First-principles data

polar o-phase (Pca21) Hf0.5Zr0.5O2 (111) film with 3 layers of metal ions and vacuum on both sides, both faces modified, each with 4 × (2 F replacing one O) per 45 Å² cell, Hf and Zr occupying alternate planes, polar along c by r²SCAN+rVV10 (remark: not checked against measurements; it may have no barrier to the lower form; only metastable) => vacuum level difference between the polar faces (positive minus negative) -0.68 eV, change in ionization potential relative to the bare film (from the bulk VBM, averaged over both surfaces) 2.24 eV